| formula | symmetry | case | method | result |
|---|---|---|---|---|
| Dy₂Mg₂NiCuBi₄ | R3m | - | HSE06+D3 | cell volume per atom 23.4 Å³/atom |
| PrErO₃ | Pnma | Hᵢ | the study of a defect (r²SCAN, against HSE06's band edges) | defect formation energy (DFE) with EF at the center of the band gap, under defect-favoring growth conditions 1.27 eV |
| Mg₂HfSn₂Se₈ | P2₁ | - | r²SCAN+rVV10 | shear modulus 21 GPa; Young modulus 55 GPa |
| BaSrSn | Pnma | - | GGA-PBEsol | crystal density 4.80 g/cm^3; E_compound − E_competing phases -15 meV atom⁻¹; DOS at EF 0.01 per eV per atom |